{"formula": "ZrMoN2", "sg": "P31m", "case": "Zr_Mo^{×} defect (6-fold site), 36-atom cell, μ_i = μ_i(pure element)", "xc": "r²SCAN", "formation enthalpy [eV]": -2.62}
{"formula": "(010) La6BiSe5 surface", "sg": "C2/m", "case": "19.5 Å thick film", "xc": "SOGGA", "work function φ [eV]": 2.34}
{"formula": "Ti2InN MAX phase", "case": "Nb_In defect, 1 out of 8", "xc": "PET-OMat-S (machine-learned potential)", "ΔE_sub [eV]": 0.58}
{"formula": "Li2CaHfF8", "sg": "I-4", "case": "O_F defect (next to 1 Hf and 1 Li), 1 out of 32", "xc": "r2SCAN+rVV10", "calculated widest DOS gap near the Fermi level E_F [eV]": 4.332, "calculated energy separation between the highest filled and lowest empty states [eV]": 2.283}